First-principles data

Calculations on cubic TiRh₃ [Pm-3m] (r²SCAN geometry) with HSE06 + Boltzmann transport with a constant mean free path (remark: the same calculation in r2SCAN missed its lab check) yield an apparent carrier concentration from the magnitude of the mean Hall coefficient at 295 K of 3.72 ×10²² cm⁻³ and a Hall mobility at 295 K divided by the mean free path in nm of 2.14 cm² V⁻¹ s⁻¹. Calculations on orthorhombic sodium thallide [Cmcm] (r2SCAN-optimized geometry, lattice parameters a > b > c) with HSE06 + Boltzmann transport with a constant mean free path (remark: the same calculation in r2SCAN missed its lab check; so anisotropic that a polycrystal's value can lie far from the mean) yield an apparent carrier concentration from the magnitude of the mean Hall coefficient at 295 K of 5.27 ×10²² cm⁻³ and a Hall mobility at 295 K divided by the mean free path in nm of 0.718 cm² V⁻¹ s⁻¹. Calculations on hcp ruthenium [P6₃/mmc] (r²SCAN geometry) with LAK + Boltzmann transport with a constant mean free path (remark: the same calculation in r2SCAN missed its lab check) yield an apparent carrier concentration from the magnitude of the mean Hall coefficient at 295 K of 24.1 ×10²² cm⁻³ and a Hall mobility at 295 K divided by the mean free path in nm of 0.565 cm² V⁻¹ s⁻¹. Calculations on orthorhombic Re₃Ge₇ [Cmcm] (r2SCAN-optimized geometry with lattice parameters a < b < c) with r2SCAN + Boltzmann transport with a constant mean free path (remark: this method missed its lab check; so anisotropic that a polycrystal's value can lie far from the mean) yield an apparent carrier concentration from the magnitude of the mean Hall coefficient at 295 K of 0.391 ×10²² cm⁻³ and a Hall mobility at 295 K divided by the mean free path in nm of 2.14 cm² V⁻¹ s⁻¹. With r2SCAN + Boltzmann transport with a constant mean free path, we obtain for cubic copper disulfide [Pa-3] (r²SCAN geometry) (remark: this method missed its lab check) an apparent carrier concentration from the magnitude of the mean Hall coefficient at 295 K of 3.19 ×10²² cm⁻³ and a Hall mobility at 295 K divided by the mean free path in nm of 1.51 cm² V⁻¹ s⁻¹. With LAK + Boltzmann transport with a constant mean free path, we obtain for Au2Al [Pnma] (r2SCAN structure, axes b < a < c) (remark: the same calculation in r2SCAN missed its lab check) an apparent carrier concentration from the magnitude of the mean Hall coefficient at 295 K of 2.25 ×10²² cm⁻³ and a Hall mobility at 295 K divided by the mean free path in nm of 1.83 cm² V⁻¹ s⁻¹. Calculations on trigonal Pb₂Bi₂Te₅ [P-3m1] (r²SCAN geometry) with r2SCAN + Boltzmann transport with a constant mean free path (remark: this method missed its lab check; without dispersion, so weakly bound layers or chains may lie too far apart; its Fermi surface is small, so slight doping could change this greatly; it has a gap, or nearly one, in some functional, so may be no metal; the bands' parts of the mean Hall coefficient nearly cancel, so unequal scattering could change even its sign; so anisotropic that a polycrystal's value can lie far from the mean) yield an apparent carrier concentration from the magnitude of the mean Hall coefficient at 295 K of 0.0342 ×10²² cm⁻³ and a Hall mobility at 295 K divided by the mean free path in nm of 5.47 cm² V⁻¹ s⁻¹. With LAK + Boltzmann transport with a constant mean free path, we obtain for tetragonal MgPd₅P [P4/mmm] (r²SCAN geometry) (remark: the same calculation in r2SCAN missed its lab check; the mean Hall coefficient's sign depends on the scattering that is assumed) an apparent carrier concentration from the magnitude of the mean Hall coefficient at 295 K of 1.84 ×10²² cm⁻³ and a Hall mobility at 295 K divided by the mean free path in nm of 1.89 cm² V⁻¹ s⁻¹. With r2SCAN + Boltzmann transport with a constant mean free path, we obtain for Zr3As2 [Pnma] (r2SCAN structure, axes b < c < a) (remark: this method missed its lab check; the bands' parts of the mean Hall coefficient nearly cancel, so unequal scattering could change even its sign) an apparent carrier concentration from the magnitude of the mean Hall coefficient at 295 K of 2.05 ×10²² cm⁻³ and a Hall mobility at 295 K divided by the mean free path in nm of 0.968 cm² V⁻¹ s⁻¹. With PBEsol + Boltzmann transport with a constant mean free path, we obtain for antiperovskite Sc₃InC [Pm-3m] (r²SCAN geometry) (remark: the same calculation in r2SCAN missed its lab check; its Fermi surface is small, so slight doping could change this greatly) an apparent carrier concentration from the magnitude of the mean Hall coefficient at 295 K of 0.0469 ×10²² cm⁻³ and a Hall mobility at 295 K divided by the mean free path in nm of 5.33 cm² V⁻¹ s⁻¹. Calculations on tetragonal CaCo₂Si₂ [I4/mmm] (r²SCAN geometry) with HSE06 + Boltzmann transport with a constant mean free path (remark: the same calculation in r2SCAN missed its lab check) yield an apparent carrier concentration from the magnitude of the mean Hall coefficient at 295 K of 16.2 ×10²² cm⁻³ and a Hall mobility at 295 K divided by the mean free path in nm of 0.235 cm² V⁻¹ s⁻¹. With r2SCAN + Boltzmann transport with a constant mean free path, we obtain for hexagonal Zr₅Sn₃Si [P6₃/mcm] (r²SCAN geometry) (remark: this method missed its lab check; the bands' parts of the mean Hall coefficient nearly cancel, so unequal scattering could change even its sign; so anisotropic that a polycrystal's value can lie far from the mean) an apparent carrier concentration from the magnitude of the mean Hall coefficient at 295 K of 3.62 ×10²² cm⁻³ and a Hall mobility at 295 K divided by the mean free path in nm of 0.736 cm² V⁻¹ s⁻¹. With HSE06 + Boltzmann transport with a constant mean free path, we obtain for monoclinic Ca₅Pd₂ [C2/c] (r²SCAN geometry, b < c < a setting) (remark: the same calculation in r2SCAN missed its lab check) an apparent carrier concentration from the magnitude of the mean Hall coefficient at 295 K of 1.62 ×10²² cm⁻³ and a Hall mobility at 295 K divided by the mean free path in nm of 1.57 cm² V⁻¹ s⁻¹. Calculations on cubic Cd₃In [Pm-3m] (r²SCAN geometry) with r2SCAN + Boltzmann transport with a constant mean free path (remark: this method missed its lab check; the lattice has imaginary phonons at 295 K in one or more functionals; the bands' parts of the mean Hall coefficient nearly cancel, so unequal scattering could change even its sign) yield an apparent carrier concentration from the magnitude of the mean Hall coefficient at 295 K of 29.7 ×10²² cm⁻³ and a Hall mobility at 295 K divided by the mean free path in nm of 0.245 cm² V⁻¹ s⁻¹. Calculations on orthorhombic Ni₅Ga₃Sn₂ [Cmcm] (r2SCAN-optimized geometry with lattice parameters a < c < b) with PBEsol + Boltzmann transport with a constant mean free path (remark: the same calculation in r2SCAN missed its lab check; so anisotropic that a polycrystal's value can lie far from the mean) yield an apparent carrier concentration from the magnitude of the mean Hall coefficient at 295 K of 5.59 ×10²² cm⁻³ and a Hall mobility at 295 K divided by the mean free path in nm of 0.854 cm² V⁻¹ s⁻¹. With LAK + Boltzmann transport with a constant mean free path, we obtain for tetragonal HfGeTe [P4/nmm] (r²SCAN geometry) (remark: the same calculation in r2SCAN missed its lab check; so anisotropic that a polycrystal's value can lie far from the mean) an apparent carrier concentration from the magnitude of the mean Hall coefficient at 295 K of 0.751 ×10²² cm⁻³ and a Hall mobility at 295 K divided by the mean free path in nm of 2.76 cm² V⁻¹ s⁻¹.